Calculated properties

DFT-r2SCAN predicts that Fe3Co7 in Cmmm has a largest local moment of 3.05 Bohr magnetons, a magnetic polarization J of 2.28 T, a modulus of the electron spin polarization P(EF) of 61 % and an energy change from FM to the most stable non-FM ordering of 61 meV per magnetic atom. In the lab, Fe3Co7 (Im-3m) shows a saturation magnetisation of 1.933 T (298 K).